First-principles data

Compound; System; Method; Remark; Result
bare W(110); "reaction [C5H7O2]* + Ru(tmm)(CO)3 → [C5H7O2]Ru(tmm)(CO)2* + CO (Ru(tmm)(CO)3 = tricarbonyl(trimethylenemethane)ruthenium) at a full inhibitor layer of acetylacetone (enol) (bound by Hacac → C5H7O2* + ½ H2; 2.7 per nm²), 1.48 nm² cell, gas at 10 Pa"; transition-state theory on optB88-vdW//r²SCAN+rVV10; "not checked against measurements; a higher saddle may lie on the way; from a constrained structure, not a true saddle; the product can fall back, so it assumes a further step that takes 1 s; the top may be a constrained point on the way into the layer; with estimated vibrations"; "log10 of the net rate per site in s⁻¹ at 150 °C, ignoring competing reactions -27.8; log10 of the net rate per site in s⁻¹ at 250 °C, ignoring competing reactions -23.1; log10 of the net rate per site in s⁻¹ at 350 °C, ignoring competing reactions -19.9"
amorphous HfO2 with 6.7 OH per 100 Å² of surface; "reaction HfCl4 → HfCl3* + Cl* at a full inhibitor layer of benzoic acid (bound by PhCOOH + OH* → C7H5O2* + H2O; 5.0 per nm²), less one molecule per cell,, in-plane cell area 1.19 nm²"; ωB97M-V//r²SCAN+rVV10; "not checked against measurements; one patch of a glass that a learned potential made"; reaction energy to the adsorbed products, relative to the separated reactants -1.17 eV
low-cristobalite SiO2(101) carrying 4.9 single (non-geminal) silanols per nm²; "reaction O-H* + HfCp(NMe2)3 → O-Hf(NMe2)3* + CpH (with further changes of bonds; HfCp(NMe2)3 = (cyclopentadienyl)tris(dimethylamido)hafnium), in-plane cell area 1.63 nm²"; ωB97M-V//r²SCAN+rVV10; "not checked against measurements; other bonds change too; the gaseous product is hardly bound there"; reaction energy to the adsorbed products, relative to the separated reactants -1.43 eV
pristine (100) surface of TiN; "reaction [CH3O]* + Mo(cht)(CO)3 → [CH3O]Mo(cht)(CO)2* + CO (Mo(cht)(CO)3 = tricarbonyl(cycloheptatriene)molybdenum) at a full inhibitor layer of trimethoxy(propyl)silane (bound by Si(nPr)(OMe)3 → SiC5H13O2* + CH3O*; 1.7 per nm²), surface cell area 1.78 nm², p = 10 Pa"; transition-state theory on rev-vdW-DF2//r²SCAN+rVV10; "not checked against measurements; a spectator ligand has slipped on or left its metal; an unconfirmed saddle; with estimated vibrations"; base-10 logarithm of the unimolecular rate constant from the adsorbed state in s⁻¹ at 250 °C -5.5
clean Ru(0001); "reaction [C6H5S]* + HfCp(NMe2)3 → NMe2* + [C6H5S]Hf(C5H5)(NMe2)2* (HfCp(NMe2)3 = (cyclopentadienyl)tris(dimethylamido)hafnium) at a full inhibitor layer of benzenethiol (bound by PhSH → C6H5S* + ½ H2; 1.9 per nm²), surface cell area 1.57 nm², p = 10 Pa"; transition-state theory on optB88-vdW//r²SCAN+rVV10; "not checked against measurements; an unconfirmed saddle; the product can fall back, so it assumes a further step that takes 1 s; with estimated vibrations"; "log10 of the net rate per site in s⁻¹ at 150 °C, ignoring competing reactions -20.3; log10 of the net rate per site in s⁻¹ at 250 °C, ignoring competing reactions -19.6; log10 of the net rate per site in s⁻¹ at 350 °C, ignoring competing reactions -19.7"
bare Cu(111); "reaction [C2H2N3]* + Ru(tmm)(CO)3 → [C2H2N3]Ru(tmm)(CO)2* + CO (Ru(tmm)(CO)3 = tricarbonyl(trimethylenemethane)ruthenium) at a full inhibitor layer of 1,2,4-triazole (bound by triazole → C2H2N3* + ½ H2; 5.4 per nm²), less one molecule per cell,, 1.48 nm² cell, gas at 10 Pa"; transition-state theory on r²SCAN+rVV10; "not checked against measurements; a spectator ligand has slipped on or left its metal; an unconfirmed saddle; its electronic state is in doubt; the top may be a constrained point on the way into the layer; with estimated vibrations"; "log10 of the net rate per site in s⁻¹ at 150 °C, ignoring competing reactions -13.2; log10 of the net rate per site in s⁻¹ at 250 °C, ignoring competing reactions -10.9; log10 of the net rate per site in s⁻¹ at 350 °C, ignoring competing reactions -9.3"
amorphous MoO3 with 4.1 × 10¹⁴ OH/cm² (model of Mo native oxide); "reaction C4H12NSi* + H2 → C4H13NSi + H* at a full inhibitor layer of bis(dimethylamino)dimethylsilane (bound by SiMe2(NMe2)2 + H* → SiC4H12N* + C2H7N; 2.0 per nm²), surface cell area 1.46 nm², p = 10 Pa"; transition-state theory on r²SCAN+rVV10; "this method missed its lab check on layers' densities and losses; from a constrained structure, not a true saddle; one patch of a glass that a learned potential made; with estimated vibrations"; "log10 of the net rate per site in s⁻¹ at 150 °C, ignoring competing reactions -16.3; log10 of the net rate per site in s⁻¹ at 250 °C, ignoring competing reactions -12.4; log10 of the net rate per site in s⁻¹ at 350 °C, ignoring competing reactions -9.8; log10 of the net rate per site in s⁻¹ at 450 °C, ignoring competing reactions -7.8"